Q: What does r2SCAN+rVV10 give for Sn8AgCs6 in R-3?
A: The net spin moment is 0.06 μB per atom.

Q: What does r2SCAN+D4 give for Ge2ICl7 in Cm?
A: The net spin moment is 0.00 μB per atom.

Q: What does DFT (PBEsol) give for Tc5SiB2 in I4/mcm?
A: The net spin moment is 0.00 μB per atom.

Q: What does DFT (PBEsol) give for ZrS2O8 in P-3m1?
A: The net spin moment is 0.00 μB per atom.

Task: estimate the r2SCAN+rVV10 result for SbOF in P2_12_12_1.
Answer: net spin moment 0.00 μB per atom

Q: What does DFT-LDA give for RuSc3C4 in Immm?
A: The net spin moment is 0.00 μB per atom.

Q: What does DFT (r2SCAN) give for FeF2 in Pbca?
A: The net spin moment is 0.00 μB per atom.
In the lab, FeF2 (amorphous) shows a saturation moment per atom of 1.3 μB (film, approximate; saturated at high field, below 21 K, magnetization).

Q: What does r2SCAN+rVV10 give for half-Heusler ScPdSb in F-43m?
A: The net spin moment is 0.00 μB per atom.

Task: estimate the DFT (PBEsol) result for Bi2CdRh2Dy2 in P-4m2 (remark: 4f moments left out).
Answer: net spin moment 0.00 μB per atom

Task: estimate the r2SCAN+rVV10 result for Bi2Ca2Sr in P-3m1.
Answer: net spin moment 0.00 μB per atom

Q: What does DFT (r2SCAN) give for Pd2MgSi in Fm-3m?
A: The net spin moment is 0.00 μB per atom.

Task: estimate the DFT (r2SCAN) result for Rh2YbGe2 in I4/mmm.
Answer: net spin moment 0.00 μB per atom

Q: What does r2SCAN+rVV10 give for Rb2NaSbCl6 in I4/m?
A: The net spin moment is 0.00 μB per atom.

Q: What does DFT (PBEsol) give for Rb2N3Br in I4/mmm?
A: The net spin moment is 0.00 μB per atom.

Q: What does r2SCAN+rVV10 give for HfK5Te3Cl3 in P2_1/m?
A: The net spin moment is 0.00 μB per atom.

Q: What does DFT (r2SCAN) give for AuScY in Pnma?
A: The net spin moment is 0.00 μB per atom.

Task: estimate the DFT (r2SCAN) result for ScBaNaH6 in F-43m.
Answer: net spin moment 0.00 μB per atom

Task: estimate the DFT (r2SCAN) result for Tl12V4As2O21 in P-31m.
Answer: net spin moment 0.00 μB per atom

Task: estimate the DFT (r2SCAN) result for RuThP in Pnma.
Answer: net spin moment 0.00 μB per atom

Q: What does DFT (r2SCAN) give for MgLiSCl in Pmc2_1?
A: The net spin moment is 0.00 μB per atom.

Q: What does DFT (r2SCAN) give for CaS2C2N2 in Pm?
A: The net spin moment is 0.00 μB per atom.

Q: What does DFT (r2SCAN) give for Li6O4 in C2/m?
A: The net spin moment is 0.00 μB per atom.

Task: estimate the DFT (PBEsol) result for RuLu2 in I4/mmm.
Answer: net spin moment 0.00 μB per atom

Q: What does DFT (r2SCAN) give for Cu4NiLu in F-43m?
A: The net spin moment is 0.00 μB per atom.

Task: estimate the r2SCAN+rVV10 result for ScB3C3 in P6_3/mcm.
Answer: net spin moment 0.00 μB per atom

Task: estimate the DFT-LDA result for Ir2Mo3Ti3 in R32.
Answer: net spin moment 0.00 μB per atom

Task: estimate the DFT (r2SCAN) result for GaPdRhHf in F-43m.
Answer: net spin moment 0.00 μB per atom

Task: estimate the DFT (r2SCAN) result for SbOI in P21.
Answer: net spin moment 0.00 μB per atom

Q: What does r2SCAN+rVV10 give for Cd4KAs3 in P4/mmm?
A: The net spin moment is 0.00 μB per atom.

Q: What does DFT (r2SCAN) give for PdY5Te4 in Cmcm?
A: The net spin moment is 0.00 μB per atom.

Task: estimate the DFT (r2SCAN) result for YAlGe in P-6m2.
Answer: net spin moment 0.00 μB per atom

Task: estimate the DFT (r2SCAN) result for PbGeS3 in Cc.
Answer: net spin moment 0.00 μB per atom